Compound	Case	Method	Remark	¹⁷O quadrupole coupling constant (C_Q) [MHz]
InGaZnO₄ in the amorphous state	O atom (bonded to 1 In and 3 Ga at 1.87 to 2.38 Å), pristine structure from quench run 5	r²SCAN with semicore states	such values missed their lab check; a learned potential made the glass	2.59